crystal  space group  system  functional  remark  result
ZrY2N3  P-3m1, no. 164  -  PBEsol  -  formation energy per atom -1.9 eV atom⁻¹
CdSiSb2  -  (110) film, about 9 Å thick (on the ordered crystal's own axes), with As for the outermost Sb  HISS  -  calculated min. direct gap 1.162 eV
Ir2PuSi2 (100) surface  P4/nmm, no. 129  4.1-Å-thick slab  PBEsol  not the ground state; doubtful: the result may have an error that comes from the set-up or the analysis  maximum spin magnetic moment on a single atom 4.854 μ_B
Mo3S5Te  Cm  sheet, 1 layer  rVV10  doubtful  ionization potential 5.4 eV
GaY6Te5  C2/m, no. 12  -  r2SCAN+SOC  -  N(E) within ~0.4 eV of EF 0.419 states/eV per atom
Ta4IrCo  P4/mcc  neutral Co vacancy, 24-atom cell  HSE06  -  N(E) within ~0.4 eV of EF 0.704 states/eV per atom
Cd5S3Se2  Cm, no. 8  P-on-S substitution (site 1 of 2), on 1 of 9 sublattice sites  MS-B86bl  doubtful  total spin moment ms of the cell 0.455 μ_B; maximum spin magnetic moment on a single atom 0.086 μ_B
Hf6Sn2Ge  P-62m  -  SevenNet-0 (machine-learned potential)  -  Hill-averaged shear modulus GH 22.65 GPa; VRH-averaged elastic modulus E 63.70 GPa; elastic constant C11 154.6 GPa; elastic constant C12 110.1 GPa; elastic constant C13 101.0 GPa; elastic constant C33 112.5 GPa